First-principles data

* TiN(111) with a full O layer on the sites of the next N layer and one third of the O terminated by H, versus amorphous SiO$_2$ (4.1 OH/nm²), initial uptake of HfCl4 after the inhibitor acetic acid (100 Pa; a full layer wherever it stays), precursor pressure at the surface 10 Pa: transition-state theory on r²SCAN+rVV10 (no better than guessing on published processes) (remark: this method missed its lab check on sticking probabilities; first steps on ideal surfaces, not a film's selectivity; one patch of a glass that a learned potential made; the limits are for a further step that takes 1 s or no time; the slab has a lower form; this approach missed its lab check on selectivity; uptake on SiO2 may be too low; uptake on oxidised TiN is rough) lower limit of log10 of the uptake rate on oxidised TiN over that on SiO2 (150 °C) 0.0, upper limit of log10 of the uptake rate on oxidised TiN over that on SiO2 (150 °C) 2.5